First-principles data

Within r2SCAN, a Ga atom (bonded to 5 O; 3.89 Å from the defect) at interstitial H (charge -1; as H on metal; nearest metals In at 1.8 Å, In at 2.0 Å, Ga at 2.8 Å, Ga at 2.8 Å and In at 3.2 Å) in amorphous In-Ga oxide (In:Ga = 1:5) (remark: such values missed their lab check; a learned potential made the glass; usually not the lowest form at this charge; includes a lasting rearrangement of the glass) is found to have a ⁷¹Ga quadrupole coupling constant (C_Q) of 24.4 MHz and an asymmetry ηQ of the quadrupole coupling tensor of 0.41.

A Ga atom (bonded to 5 O at 1.86 to 2.00 Å) in amorphous In-Ga-Zn oxide (In:Ga:Zn = 1:3:2) (defect-free, quenched sample 6) was studied in LAK on r2SCAN geometries (remark: such values missed their lab check; a learned potential made the glass), where its ⁷¹Ga quadrupole coupling constant (C_Q) equals -12.7 MHz.

A Ga atom (bonded to 5 O; 3.75 Å from the defect) at interstitial H (charge +1; as a hydroxyl; nearest metals In at 2.5 Å, Ga at 2.5 Å, Ga at 2.7 Å, Ga at 3.1 Å and Ga at 3.1 Å) in non-crystalline In-Ga oxide of metal composition In:Ga = 1:1 was studied in r2SCAN (remark: such values missed their lab check; a learned potential made the glass; includes a lasting rearrangement of the glass), where its ⁷¹Ga quadrupole coupling constant (C_Q) equals 21.2 MHz and its asymmetry ηQ of the quadrupole coupling tensor equals 0.64.

Within LAK on r2SCAN geometries, a Ga atom (bonded to 4 O; 3.80 Å from the defect) at an O vacancy with one H 3.9 Å away (charge -1; as H on metal; the missing O was bonded to 1 In, 2 Ga and 1 Zn; the metals nearest to the vacant site are Zn at 1.5 Å, Ga at 1.8 Å, Ga at 2.1 Å, Zn at 2.6 Å and In at 3.6 Å) in a-InGaZnO (In:Ga:Zn = 2:3:1) (remark: such values missed their lab check; a learned potential made the glass; metals trap two of the electrons, and in HSE06 such forms are almost never as stable as charge +1) is found to have a ⁷¹Ga quadrupole coupling constant (C_Q) of 17.0 MHz.

Within LAK on r2SCAN geometries, a Ga atom (bonded to 4 O; 2.58 Å from the defect) at an O vacancy (charge 0; the missing O was bonded to 3 Ga; nearest metals Ga at 1.2 Å, Ga at 1.7 Å, Ga at 2.6 Å, Ga at 3.1 Å and Ga at 3.1 Å) in amorphous Ga-Zn oxide (Ga:Zn = 5:1) (remark: such values missed their lab check; a learned potential made the glass; includes a lasting rearrangement of the glass) is found to have a ⁷¹Ga quadrupole coupling constant (C_Q) of -25.3 MHz.

A Ga atom (bonded to 5 O; 2.40 Å from the defect) at interstitial H (charge +1; as a hydroxyl; nearest metals Ga at 2.4 Å, Zn at 2.4 Å, Zn at 2.6 Å, In at 2.6 Å and In at 2.7 Å) in a-InGaZnO (In:Ga:Zn = 3:2:1) was studied in LAK on r2SCAN geometries (remark: such values missed their lab check; a learned potential made the glass), where its ⁷¹Ga quadrupole coupling constant (C_Q) equals 22.1 MHz.

A Ga atom (bonded to 4 O; 2.56 Å from the defect) at an O vacancy (charge +2; the missing O was bonded to 2 Ga and 1 Zn; nearest metals Ga at 2.0 Å, Ga at 2.3 Å, Ga at 2.6 Å, Zn at 2.7 Å and In at 3.4 Å) in a-InGaZnO (In:Ga:Zn = 1:4:1) was studied in r2SCAN (remark: such values missed their lab check; a learned potential made the glass; includes a lasting rearrangement of the glass), where its ⁷¹Ga quadrupole coupling constant (C_Q) equals -21.6 MHz and its asymmetry ηQ of the quadrupole coupling tensor equals 0.73.

Within r2SCAN with semicore states, a Ga atom (bonded to 6 O at 1.91 to 2.10 Å) in Ga2O3 (amorphous) (quenched sample no. 5, free of defects) (remark: such values missed their lab check; a learned potential made the glass) is found to have a ⁷¹Ga quadrupole coupling constant (C_Q) of 9.4 MHz.

A Ga atom (bonded to 4 O; 2.65 Å from the defect) at interstitial H (charge -1; as a hydroxyl; nearest metals Ga at 2.3 Å, Ga at 2.5 Å, Ga at 2.5 Å, Ga at 2.6 Å and In at 3.0 Å) in non-crystalline In-Ga oxide of metal composition In:Ga = 1:2 was studied in r2SCAN (remark: such values missed their lab check; a learned potential made the glass; metals trap two of the electrons, and in HSE06 such forms are almost never as stable as charge +1; includes a lasting rearrangement of the glass; the sign means little, as η is near 1), where its ⁷¹Ga quadrupole coupling constant (C_Q) equals -24.6 MHz and its asymmetry ηQ of the quadrupole coupling tensor equals 0.95.

A Ga atom (bonded to 4 O; 3.42 Å from the defect) at an O vacancy (charge +2; the missing O was bonded to 2 Ga and 1 Zn; nearest metals Ga at 2.3 Å, Zn at 2.3 Å, Ga at 2.4 Å, Ga at 3.1 Å and Ga at 3.4 Å) in non-crystalline Ga-Zn oxide of metal composition Ga:Zn = 2:1 was studied in HSE06 on r2SCAN geometries (remark: such values missed their lab check; a learned potential made the glass), where its ⁷¹Ga quadrupole coupling constant (C_Q) equals 18.1 MHz.

A Ga atom (with a share of the trapped electrons; neighbours O at 1.89, 1.95 and 1.95 Å; nearest metal In at 2.66 Å; 1.56 Å from the defect) at an O vacancy holding one H (charge -1; as H on metal; the missing O was bonded to 1 In, 1 Ga and 1 Zn; nearest metals Ga at 1.6 Å, In at 1.9 Å, Zn at 1.9 Å, Ga at 3.2 Å and In at 3.5 Å) in non-crystalline InGaZnO4 formed by cooling at 3 kelvin per picosecond was studied in LAK on r2SCAN geometries (remark: such values missed their lab check; a learned potential made the glass; metals trap two of the electrons, and in HSE06 such forms are almost never as stable as charge +1; includes a lasting rearrangement of the glass), where its ⁷¹Ga quadrupole coupling constant (C_Q) equals 34.8 MHz and its asymmetry ηQ of the quadrupole coupling tensor equals 0.16.

A Ga atom (bonded to 4 O at 1.82 to 1.87 Å) in a-InGaZnO (In:Ga:Zn = 1:2:1) (quenched sample no. 5, free of defects) was studied in r2SCAN with semicore states (remark: such values missed their lab check; a learned potential made the glass), where its ⁷¹Ga quadrupole coupling constant (C_Q) equals 18.4 MHz.

Within r2SCAN, a Ga atom (with a share of the trapped electrons; neighbours O at 1.86, 1.92 and 1.96 Å; nearest metal Zn at 2.44 Å; 3.38 Å from the defect) at interstitial H (charge -1; as a hydroxyl; nearest metals Zn at 2.2 Å, Zn at 2.3 Å, Ga at 2.4 Å, Ga at 2.5 Å and Zn at 2.6 Å) in non-crystalline Ga-Zn oxide of metal composition Ga:Zn = 1:1 (remark: such values missed their lab check; a learned potential made the glass; metals trap two of the electrons; includes a lasting rearrangement of the glass) is found to have a ⁷¹Ga quadrupole coupling constant (C_Q) of -26.6 MHz and an asymmetry ηQ of the quadrupole coupling tensor of 0.21.

Within LAK on r2SCAN geometries, a Ga atom (bonded to 4 O; 3.66 Å from the defect) at an O vacancy (charge +2; the missing O was bonded to 1 In and 2 Ga; nearest metals Ga at 2.1 Å, Ga at 2.2 Å, In at 2.3 Å, Ga at 3.2 Å and In at 3.5 Å) in non-crystalline In-Ga oxide of metal composition In:Ga = 2:1 (remark: such values missed their lab check; a learned potential made the glass) is found to have a ⁷¹Ga quadrupole coupling constant (C_Q) of -21.8 MHz.

Within LAK on r2SCAN geometries, a Ga atom (bonded to 4 O at 1.81 to 1.96 Å) in amorphous In-Ga oxide (In:Ga = 3:1) (defect-free, quenched sample 8) (remark: such values missed their lab check; a learned potential made the glass) is found to have a ⁷¹Ga quadrupole coupling constant (C_Q) of 28.0 MHz.